First-principles data

## fluorinated α-phase Al2O3(0001) with 15.3 F per square nanometre, ligand transfer F* + HBr → Br* + HF, which hands Br to a top Al atom (originally bonded to 3 O and 3 F), 1.37 nm² cell
r2SCAN+rVV10 results
length of the new Br-Al bond in the product: 2.34 Å